Calculated properties

Q: What does GGA-PBEsol give for SrAgAl3Ga3 [P4mm, No. 99] ((100) in-plane biaxial strain of -0.5%) (remark: doubtful)?
A: The density of states within about 0.2 eV of the Fermi level is 0.245 states/eV per atom.

Q: What does GGA-PBEsol give for Zn3PrBi2 [P-3m1, No. 164] ((0001) in-plane biaxial strain of +1.2%)?
A: The density of states within about 0.2 eV of the Fermi level is 1.547 states/eV per atom, the spin polarisation near the Fermi level is 79.12 %, the largest spin moment on one atom is 2.124 μB, the energy relative to the unstrained cell is 2.195 meV/atom and the mean in-plane stress, positive in tension is 1.406 GPa.

Q: What does r2SCAN meta-GGA give for Zr2PtNi [P21/m, No. 11]?
A: The density of states within about 0.2 eV of the Fermi level is 0.509 states/eV per atom.

Task: estimate the GGA-PBEsol result for cubic Laves phase ScNi2 (+1% uniaxial strain parallel to [001]).
Answer: density of states within about 0.2 eV of the Fermi level 0.725 states/eV per atom, energy relative to the unstrained cell 0.580 meV/atom and uniaxial stress, positive in tension 1.406 GPa

Q: What does r2SCAN meta-GGA give for La3Rh2CdGa2 [Amm2] (on the lattice of La3Rh2InGa2)?
A: The density of states within about 0.2 eV of the Fermi level is 0.826 states/eV per atom.

Task: estimate the r2SCAN meta-GGA result for Au2ZnGeS2Se2 [Fmm2].
Answer: density of states within about 0.2 eV of the Fermi level 0.039 states/eV per atom

Q: What does GGA-PBEsol give for AuBiS [P1, No. 1] (constrained to the CuBiS lattice)?
A: The density of states within about 0.2 eV of the Fermi level is 0.137 states/eV per atom.

Q: What does GGA-PBEsol give for SnSi2 [P6422, No. 181] (remark: doubtful)?
A: The density of states within about 0.2 eV of the Fermi level is 0.532 states/eV per atom.

Q: What does DFT-LDA give for PtNi3Si2 [P-6m2]?
A: The density of states within about 0.2 eV of the Fermi level is 0.560 states/eV per atom.

Task: estimate the DFT-LDA result for Mo4Ru3Ni3 [P3m1, No. 156].
Answer: density of states within about 0.2 eV of the Fermi level 1.233 states/eV per atom

Task: estimate the SCAN result for Y2Ni4AlSi3 [P-4m2, No. 115] ((001) in-plane biaxial strain of +1.6%) (remark: doubtful).
Answer: density of states within about 0.2 eV of the Fermi level 0.493 states/eV per atom

Q: What does WC give for Co3Pt2 [P-3m1] (-0.75% biaxial strain in the (0001) plane)?
A: The density of states within about 0.2 eV of the Fermi level is 0.933 states/eV per atom, the spin polarisation near the Fermi level is -36.70 % and the largest spin moment on one atom is 1.857 μB.